First-principles data

Crystal & Symmetry & System & Functional & Remark & Result \\
\hline
MgSnAs2 & R3m & - & RPBE & - & isotropic shear modulus μ (Hill approximation) 17.44 GPa; Young's modulus E in the Hill approximation 45.50 GPa; single-crystal elastic constant C11 71.59 GPa; single-crystal elastic constant C12 35.02 GPa; single-crystal elastic constant C13 19.61 GPa; single-crystal elastic constant C33 61.73 GPa \\
PtSe2 & - & two-dimensional crystal & PW91 & doubtful: the k-points may have missed a band edge, or a crossing of bands & CBM depth below vacuum 4.37 eV \\